Computed values

beta-quartz SiO$_{2}$, -0.5% uniaxial deformation along [11$\bar{2}$0] by PET-OMAD-S (machine-learned potential) => energy relative to the unstrained cell 0.132 meV/atom, uniaxial stress, positive in tension -0.603 GPa
GeSi$_{2}$O$_{6}$ in #5, +2% uniaxial deformation along [001] by PET-OMAD-S (machine-learned potential) => energy relative to the unstrained cell 1.464 meV/atom, uniaxial stress, positive in tension 1.765 GPa